Simulation summary

monoclinic CoNiCu(100) slab [C2/m], film 18.3 angstroms in thickness by EAM (force field) → γ_surf 1.9 J/m2
ZnGePAs [R3m], (11-20) surface, 3.9 Å film by DFT-PBEsol → γ_surf 0.6 J/m2
rhombohedral MgInAlO4(11-20) slab [R3m], film 4.9 angstroms in thickness by DFT-PBE (remark: doubtful: it includes the strain energy of another functional's geometry) → γ_surf 1.3 J/m2
rhombohedral AgInAsI(11-20) slab [R3m], film 6.5 angstroms in thickness by DFT-PBE (remark: doubtful: it includes the strain energy of another functional's geometry) → γ_surf 0.2 J/m2